{"compound": "tetragonal AgCsPo", "space_group": "P4/nmm, no. 129", "method": "HSE06", "calculated smallest direct gap [eV]": 1.046}
{"compound": "triclinic AlPS3Se", "space_group": "P1, no. 1", "system": "under biaxial strain of +1.6% in the (001) plane", "method": "MS-PBEl", "calculated smallest direct gap [eV]": 2.757}